Calculations on LaDyTi2O5S2 in C2/m, #12 with r2SCAN (remark: 4f moments left out) yield a net spin moment of 0.00 μB/atom.
With HSE06+D3, we obtain for wurtzite MgTe in P63mc a net spin moment of 0.00 μB/atom.
Calculations on TaNb2Bi intermetallic in P4_2/mmc, #131 with r2SCAN+rVV10 yield a net spin moment of 0.00 μB/atom.
Calculations on Gd2Fe3Ni7 intermetallic in C2/m, #12 with r2SCAN yield a net spin moment of 0.28 μB/atom.
With r2SCAN+rVV10, we obtain for Zn3AsI3 in Pmm2, #25 a net spin moment of 0.00 μB/atom.
With r2SCAN, we obtain for AgTaSi2O7 in P4bm, #100 a net spin moment of 0.00 μB/atom.
Calculations on Se6S2 in Fddd with r2SCAN yield a net spin moment of 0.00 μB/atom.
With r2SCAN, we obtain for ScTa3O6 (scandium tantalum oxide) in P6_3/mcm, #193 a net spin moment of 0.00 μB/atom.
Calculations on Heusler LiPd2Ga with r2SCAN yield a net spin moment of 0.00 μB/atom.
Calculations on Fe3TaSb2O12 in Cmmm, #65 with r2SCAN+U yield a net spin moment of 0.00 μB/atom.
With r2SCAN+D4, we obtain for Li7I8 (lithium iodide) in Cm, #8 a net spin moment of 0.00 μB/atom.
Calculations on Y3Ta3OsIr4PtSb6 in P-62m, #189 with r2SCAN yield a net spin moment of 0.00 μB/atom.
With r2SCAN, we obtain for Sr6Sn2NF in Fm-3m, #225 a net spin moment of 0.00 μB/atom.
Calculations on ZnPdIn2Te4 in I-42m with r2SCAN yield a net spin moment of 0.00 μB/atom.
Calculations on Mg3Pd5Cu intermetallic in I4mm, #107 with r2SCAN yield a net spin moment of 0.00 μB/atom.
With r2SCAN+rVV10, we obtain for Ba3P in P63/mcm (remark: the magnetic order is undecided) a net spin moment of 0.18 μB/atom.